Calculated properties

We ran LDA on neutral scandium on the aluminum site (8-fold site) in Sc4MoAl3 (I4/mmm) (32-atom cell, from the pure elements) (remark: doubtful: it includes the strain energy of another functional's geometry) and found that its formation energy E_f is 1.45 eV. When neutral ruthenium on the molybdenum site (site 2 of 2) in NbMo2RuN4 (P3m1) (32-atom cell, from the pure elements) is calculated with SevenNet-l3i5 (machine-learned potential), the formation energy E_f is 1.02 eV. When a neutral nitrogen-site vacancy in c-Zr3N4 (I-43d) (28-atom cell, Zr-rich) is calculated with PET-MAD-S 1.6 (machine-learned potential), the formation energy E_f is -0.17 eV. When neutral ruthenium on the hafnium site (8-fold site) in Hf3Ru4Fe (P4/mmm) (32-atom cell, from the pure elements) is calculated with PET-OMat-S (machine-learned potential), the formation energy E_f is 3.05 eV. When a neutral tantalum-site vacancy (site 2 of 5) in Ta14WMo (P4/mmm) (32-atom cell, from the pure elements) is calculated with PBEsol, the formation energy E_f is 3.14 eV. We ran OFR2 on a neutral hafnium-site vacancy in SrHfZr2N4 (R3m) (32-atom cell, from the pure elements) (remark: doubtful: it includes the strain energy of another functional's geometry) and found that its formation energy E_f is 5.15 eV. When a neutral native tin interstitial in ZrTaSn2S8 (P2/m) (24-atom cell, from the pure elements) is calculated with SevenNet-l3i5 (machine-learned potential) (remark: doubtful: it includes the strain energy of another functional's geometry), the formation energy E_f is 1.26 eV. We ran r²SCAN+D3(BJ) on neutral silver on the magnesium site in MgY2Ag5 (I4/mmm) (32-atom cell, from the pure elements) (remark: doubtful: it includes the strain energy of another functional's geometry) and found that its formation energy E_f is 0.32 eV. We ran r²SCAN+rVV10 on a neutral native palladium interstitial in Pd5ZnP (P4/mmm) (28-atom cell, from the pure elements) and found that its formation energy E_f is 2.14 eV. We ran SOGGA11 on a neutral Sr-on-Ba antisite in BaSrSi (Pnma) (24-atom cell, from the pure elements) (remark: doubtful: it includes the strain energy of another functional's geometry) and found that its formation energy E_f is -0.07 eV. We ran r²SCAN+SOC on a neutral Ge vacancy (site 6 of 7) in Ge13C (I-4m2) (28-atom cell, C-rich) (remark: doubtful: it includes the strain energy of another functional's geometry) and found that its formation energy E_f is 2.80 eV. We ran PET-OMat-S (machine-learned potential) on a neutral native aluminum interstitial in Ga2Al3BAs6 (Cm) (72-atom cell, from the pure elements) and found that its formation energy E_f is 1.44 eV.